Simulation summary

WSSe/ZrS$_2$ heterobilayer
functional: r2SCAN+rVV10
interlayer binding energy: 15.9 meV/Å²
interlayer separation: 3.42 angstrom
interface dipole barrier: -0.122 eV

NH4Li3CaLu3BeF17 (R3)
functional: r2SCAN
ΔE$_f$: -3.29 eV/atom

I4/mmm NbPd3(001) on Fm-3m Ar(100)
functional: r2SCAN+rVV10 with HSE06 band edges
remark: this method failed a lab check: a barrier's change between two metals on one substrate
n-type Schottky barrier height: 3.44 eV
p-type Schottky barrier height: 6.97 eV

P63/mmc MoSe2(0001) on P63/mmc WSe2(0001), fit 2
functional: r2SCAN+rVV10 with HSE06 band edges
valence band discontinuity ΔE$_v$ (positive if higher in MoSe$_2$): -0.235 eV
conduction band discontinuity ΔE$_c$ (positive if higher in MoSe$_2$): -0.250 eV
experimental value: the interface of WSe2 with MoSe2: valence band offset = 300 meV, or 0.3 eV (WSe2's edge is the higher, monolayer heterobilayer, valence band edge at K, sub-micrometer ARPES)

P63mc AlN(11-20) on P3121 GaPO4(10-10)
functional: r2SCAN+rVV10
interfacial work of separation: 1.52 J m-2
shortest distance across the interface: 1.70 angstrom
potential step due to the interface dipole: -1.85 eV

RbF(100) [Fm$\bar{3}$m]/CsF(100) [Fm$\bar{3}$m] junction, fit 2
functional: r2SCAN+rVV10
interfacial work of separation: 0.219 J m-2
shortest distance across the interface: 2.85 angstrom
potential step due to the interface dipole: 0.264 eV

ZnO(10$\bar{1}$0) [P6$_3$mc]/ZrO$_2$(111) [Fm$\bar{3}$m] junction
functional: r2SCAN+rVV10
interfacial work of separation: 1.33 J m-2
shortest distance across the interface: 1.95 angstrom
potential step due to the interface dipole: -0.256 eV

Er$_3$Si$_5$/Si(111) Schottky contact
functional: r2SCAN with HSE06 band edges
remark: 4f levels left out
n-type Schottky barrier height: 0.164 eV
p-type Schottky barrier height: 0.955 eV

BaS(100) [Fm$\bar{3}$m]/TiO$_2$(100) [P4$_2$/mnm] junction
functional: r2SCAN+rVV10
interfacial work of separation: 0.572 J m-2
shortest distance across the interface: 2.67 angstrom
potential step due to the interface dipole: -0.883 eV

LaNiC$_2$ (Amm2)
functional: r2SCAN
crystal density: 6.61 g/cc
energy above the convex hull of competing phases: -33 meV atom⁻¹
crystal binding energy relative to isolated atoms: 6.30 eV/atom
D(E$_F$): 0.51 per eV per atom

Re(0001)–Pb-terminated PbTiO$_3$(100) interface
functional: r2SCAN+rVV10 with HSE06 band edges
n-type Schottky barrier height: 0.816 eV

ScAlN$_2$(010) [Pmc2$_1$] [wurtzite (10-10)]/BN(0001) [P6$_3$/mmc]
functional: r2SCAN+rVV10 with HSE06 band edges
valence band discontinuity ΔE$_v$ (positive if higher in ScAlN$_2$): 1.88 eV
conduction band discontinuity ΔE$_c$ (positive if higher in ScAlN$_2$): 0.570 eV